Calculated properties

## bare W(110), reaction [C5H14NSi]* + Ta(NMe2)5 → NMe2* + [C5H14NSi]Ta(NMe2)4* (Ta(NMe2)5 = pentakis(dimethylamido)tantalum) at a full inhibitor layer of (dimethylamino)trimethylsilane (bound by SiMe3(NMe2) → SiC5H14N* + ½ H2; 2.0 per nm²), 1.48 nm² cell, gas at 10 Pa
transition-state theory on r2SCAN+rVV10 results
remark: not checked against measurements; from a constrained structure, not a true saddle; with estimated vibrations
log10(ν / s⁻¹) of the reaction out of the adsorbed state at 250 °C: 9.6
log k (base 10, k in s⁻¹) for the surface reaction from the adsorbed state at 250 °C: -33.1

## clean (0001) surface of ruthenium, reaction tBuCOOH → C5H9O2* + H* (by C-H scission; tBuCOOH = pivalic acid), 1.01 nm² cell, gas at 10 Pa
transition-state theory on r2SCAN+rVV10 results
remark: this method missed its lab check on sticking probabilities; with estimated vibrations
log10(ν / s⁻¹) of the reaction out of the adsorbed state at 250 °C: 12.9
log k (base 10, k in s⁻¹) for the surface reaction from the adsorbed state at 250 °C: 6.0

## amorphous Al2O3 with 7.2 OH per nm², reaction O-H* + MoOCl4 → O-MoOCl3* + HCl at a full inhibitor layer of ethanol (bound by EtOH + OH* → C2H5O* + H2O; 5.4 per nm²), 1.11 nm² cell, gas at 10 Pa
transition-state theory on r2SCAN+rVV10 results
remark: not checked against measurements; an unconfirmed saddle; one patch of a glass that a learned potential made; the slab has a lower form; with estimated vibrations
log10(ν / s⁻¹) of the reaction out of the adsorbed state at 400 °C: 12.8
log k (base 10, k in s⁻¹) for the surface reaction from the adsorbed state at 400 °C: 10.3

## native cobalt oxide, modelled as wurtzite CoO(0001) with 5.7 bridging OH/nm², reaction [C2H3O2]* + Ru(tmm)(CO)3 → [C2H3O2]Ru(tmm)(CO)2* + CO (Ru(tmm)(CO)3 = tricarbonyl(trimethylenemethane)ruthenium) at a full inhibitor layer of acetic acid (bound by AcOH + OH* → C2H3O2* + H2O; 5.7 per nm²), less one molecule per cell,, 1.40 nm² cell, gas at 10 Pa
transition-state theory on r2SCAN+rVV10 results
remark: not checked against measurements; an unconfirmed saddle; with estimated vibrations
log10(ν / s⁻¹) of the reaction out of the adsorbed state at 250 °C: 12.4
log k (base 10, k in s⁻¹) for the surface reaction from the adsorbed state at 250 °C: -14.9

## clean (111) surface of copper, reaction imidazole → N2C3H3* + H* (by N-H scission), 0.88 nm² cell, gas at 10 Pa
transition-state theory on r2SCAN+rVV10 results
remark: this method missed its lab check on sticking probabilities; with estimated vibrations
log10(ν / s⁻¹) of the reaction out of the adsorbed state at 250 °C: 12.6
log k (base 10, k in s⁻¹) for the surface reaction from the adsorbed state at 250 °C: 2.7

## bare TiN(100), reaction RuO4 → RuO4* (between the inhibitors) at a full inhibitor layer of benzotriazole (bound by benzotriazole → C6H4N3* + ½ H2; 5.0 per nm²), 1.78 nm² cell, gas at 10 Pa
transition-state theory on r2SCAN+rVV10 results
remark: not checked against measurements; from a constrained structure, not a true saddle; the adsorbed precursor is ionized, so this holds only at about one per cell; the top may be a constrained point on the way into the layer; with estimated vibrations
log10(ν / s⁻¹) of the reaction out of the adsorbed state at 250 °C: 12.1
log k (base 10, k in s⁻¹) for the surface reaction from the adsorbed state at 250 °C: -15.4

## bare (001) face of TiSi2 in the C54 structure (Strukturbericht notation), reaction HfCl4 → HfCl3* + Cl* at a full inhibitor layer of butanethiol (bound by BuSH → C4H9S* + H*; 5.1 per nm²), 1.57 nm² cell, gas at 10 Pa
transition-state theory on r2SCAN+rVV10 results
remark: not checked against measurements; an unconfirmed saddle; the inhibitors move aside, over an unknown barrier; the slab has a lower form; with estimated vibrations
log10(ν / s⁻¹) of the reaction out of the adsorbed state at 250 °C: 11.9
log k (base 10, k in s⁻¹) for the surface reaction from the adsorbed state at 250 °C: -9.6

## Si0.5Ge0.5(100)-(2×1) slab with one H adsorbed on each atom of the surface dimers, reaction AsH3 → AsH2* + H* (opening one of the surface's Si-Ge bonds), 1.22 nm² cell, gas at 10 Pa
transition-state theory on r2SCAN+rVV10 results
remark: this method missed its lab check on sticking probabilities; one random arrangement of the alloy
log10(ν / s⁻¹) of the reaction out of the adsorbed state at 250 °C: 11.4
log k (base 10, k in s⁻¹) for the surface reaction from the adsorbed state at 250 °C: -6.0

## amorphous RuO2 film on Ru(0001) bearing 3.8 OH/nm² (model of the native oxide on Ru), reaction MoOCl4 → MoOCl3* + Cl*, 1.57 nm² cell, gas at 10 Pa
transition-state theory on r2SCAN+rVV10 results
remark: this method missed its lab check on sticking probabilities; a lower path may exist; a structure isn't fully relaxed; includes a rearrangement of the surface; its electronic state is in doubt; one patch of a glass that a learned potential made; with estimated vibrations
log10(ν / s⁻¹) of the reaction out of the adsorbed state at 250 °C: 12.8
log k (base 10, k in s⁻¹) for the surface reaction from the adsorbed state at 250 °C: 2.9

## clean (111) surface of platinum, reaction HfCp2Me2 → Hf(C5H5)2Me* + Me* (HfCp2Me2 = bis(cyclopentadienyl)dimethylhafnium), 1.07 nm² cell, gas at 10 Pa
transition-state theory on r2SCAN+rVV10 results
remark: this method missed its lab check on sticking probabilities; a lower path may exist; a lower, reacted state exists; its electronic state is in doubt; with estimated vibrations
log10(ν / s⁻¹) of the reaction out of the adsorbed state at 250 °C: 13.1
log k (base 10, k in s⁻¹) for the surface reaction from the adsorbed state at 250 °C: 11.6

## clean (0001) surface of cobalt, reaction MoO2Cl2 → MoO2Cl* + Cl* at a full inhibitor layer of acetylacetone (enol) (bound by Hacac → C5H7O2* + ½ H2; 2.7 per nm²), 1.47 nm² cell, gas at 10 Pa
transition-state theory on r2SCAN+rVV10 results
remark: not checked against measurements; from a constrained structure, not a true saddle; the adsorbed precursor is ionized, so this holds only at about one per cell; the top may be a constrained point on the way into the layer; with estimated vibrations
log10(ν / s⁻¹) of the reaction out of the adsorbed state at 400 °C: 12.2
log k (base 10, k in s⁻¹) for the surface reaction from the adsorbed state at 400 °C: 7.6

## hydroxylated monoclinic ZrO2(-111) with 4.5 bridging OH nm⁻², reaction O-[C3H9Si]* + Zr(NMe2)4 → O-Zr(NMe2)3* + [C3H9Si]NMe2 (Zr(NMe2)4 = tetrakis(dimethylamido)zirconium) at a full inhibitor layer of (dimethylamino)trimethylsilane (bound by SiMe3(NMe2) + H* → SiC3H9* + C2H7N; 3.0 per nm²), 1.33 nm² cell, gas at 10 Pa
transition-state theory on r2SCAN+rVV10 results
remark: not checked against measurements; a higher saddle may lie on the way; from a constrained structure, not a true saddle; with estimated vibrations
log10(ν / s⁻¹) of the reaction out of the adsorbed state at 250 °C: 6.8
log k (base 10, k in s⁻¹) for the surface reaction from the adsorbed state at 250 °C: -27.4

## amorphous SiO2 with 4.1×10¹⁴ OH/cm², reaction MoOF4 → MoOF3* + F* at a full inhibitor layer of bis(dimethylamino)dimethylsilane (bound by SiMe2(NMe2)2 + H* → SiC4H12N* + C2H7N; 2.1 per nm²), 1.45 nm² cell, gas at 10 Pa
transition-state theory on r2SCAN+rVV10 results
remark: not checked against measurements; from a constrained structure, not a true saddle; one patch of a glass that a learned potential made; the slab has a lower form; with estimated vibrations
log10(ν / s⁻¹) of the reaction out of the adsorbed state at 400 °C: 13.4
log k (base 10, k in s⁻¹) for the surface reaction from the adsorbed state at 400 °C: 0.3

## amorphous TiO2 with 4.1×10¹⁴ OH/cm², reaction HfCl4 → HfCl4* (between the inhibitors) at a full inhibitor layer of 3-hexyne (bound by hexyne + H* → C6H11*; 2.7 per nm²), 1.46 nm² cell, gas at 10 Pa
transition-state theory on r2SCAN+rVV10 results
remark: not checked against measurements; a lower path may exist; from a constrained structure, not a true saddle; one patch of a glass that a learned potential made; the top may be a constrained point on the way into the layer; with estimated vibrations
log10(ν / s⁻¹) of the reaction out of the adsorbed state at 250 °C: 13.5
log k (base 10, k in s⁻¹) for the surface reaction from the adsorbed state at 250 °C: -2.8

## AlN(0001), with NH2 on three in four of the top Al atoms and NH3 on the rest, carrying the product of Ru(tmm)(CO)3 → Ru(tmm)(CO)2* + CO, reaction Ru(tmm)(CO)2* + H2 → Ru(tmm)(CO)(H2)* + CO, 1.00 nm² cell, gas at 10 Pa
transition-state theory on r2SCAN+rVV10 results
remark: not checked against measurements; the adsorbed and transition states count from slightly different forms of the surface; the polar slab has an unscreened field; the precursor's own reaction is doubtful; the reference surface relaxed to a lower form; with estimated vibrations
log10(ν / s⁻¹) of the reaction out of the adsorbed state at 250 °C: 11.2
log k (base 10, k in s⁻¹) for the surface reaction from the adsorbed state at 250 °C: -9.3

## amorphous Ta2O5 with 4.7×10¹⁴ OH/cm², reaction [C5H7O2]* + Ru(EtCp)2 → EtCp* + [C5H7O2]Ru(EtCp)* (Ru(EtCp)2 = bis(ethylcyclopentadienyl)ruthenium) at a full inhibitor layer of acetylacetone (enol) (bound by Hacac + OH* → C5H7O2* + H2O; 3.1 per nm²), less one molecule per cell,, 1.27 nm² cell, gas at 10 Pa
transition-state theory on r2SCAN+rVV10 results
remark: not checked against measurements; a lower path may exist; from a constrained structure, not a true saddle; one patch of a glass that a learned potential made; the constraint may raise the top; the slab has a lower form; with estimated vibrations
log10(ν / s⁻¹) of the reaction out of the adsorbed state at 250 °C: 12.0
log k (base 10, k in s⁻¹) for the surface reaction from the adsorbed state at 250 °C: -30.0

## amorphous Si3N4 with 4.3 NH2 and 4.3 NH per nm², reaction Ru(tmm)(CO)3 → Ru(tmm)(CO)2* + CO (Ru(tmm)(CO)3 = tricarbonyl(trimethylenemethane)ruthenium) at a full inhibitor layer of benzoic acid (bound by PhCOOH + NH2* → C7H5O2* + NH3; 4.3 per nm²), 1.16 nm² cell, gas at 10 Pa
transition-state theory on r2SCAN+rVV10 results
remark: not checked against measurements; from a constrained structure, not a true saddle; its edge-sharing tetrahedra may be unusually reactive; one patch of a glass that a learned potential made; the slab has a lower form; with estimated vibrations
log10(ν / s⁻¹) of the reaction out of the adsorbed state at 250 °C: 13.5
log k (base 10, k in s⁻¹) for the surface reaction from the adsorbed state at 250 °C: -35.0

## OH-terminated a-WO3 (4.1 OH/nm²) as a model for tungsten native oxide, reaction BuSH → SBu* + H* (by S-H scission; BuSH = butanethiol), 1.46 nm² cell, gas at 10 Pa
transition-state theory on r2SCAN+rVV10 results
remark: this method missed its lab check on sticking probabilities; one patch of a glass that a learned potential made; with estimated vibrations
log10(ν / s⁻¹) of the reaction out of the adsorbed state at 250 °C: 12.9
log k (base 10, k in s⁻¹) for the surface reaction from the adsorbed state at 250 °C: 1.7

## amorphous HfO2 with 6.7 OH per nm², reaction O-[C4H12NSi]* + HfCp2Me2 → O-Hf(C5H5)2Me* + [C4H12NSi]Me (HfCp2Me2 = bis(cyclopentadienyl)dimethylhafnium) at a full inhibitor layer of bis(dimethylamino)dimethylsilane (bound by SiMe2(NMe2)2 + H* → SiC4H12N* + C2H7N; 1.7 per nm²), 1.19 nm² cell, gas at 10 Pa
transition-state theory on r2SCAN+rVV10 results
remark: not checked against measurements; a higher saddle may lie on the way; from a constrained structure, not a true saddle; one patch of a glass that a learned potential made; with estimated vibrations
log10(ν / s⁻¹) of the reaction out of the adsorbed state at 250 °C: 11.3
log k (base 10, k in s⁻¹) for the surface reaction from the adsorbed state at 250 °C: -21.0